Computed values

amorphous InGaZnO4, Ga atom (bonded to 4 O; 3.73 Å from the defect) at an O vacancy holding one H (charge -1; as H on metal; the missing O was bonded to 2 Ga and 1 Zn; nearest metals Ga at 1.9 Å, Zn at 2.5 Å, Ga at 2.9 Å, Ga at 3.1 Å and In at 3.6 Å); LAK on r²SCAN geometries (remark: such values missed their lab check; a learned potential made the glass; metals trap two of the electrons, and in HSE06 such forms are almost never as stable as charge +1; includes a lasting rearrangement of the glass); ⁷¹Ga quadrupolar coupling constant C_Q 11.6 MHz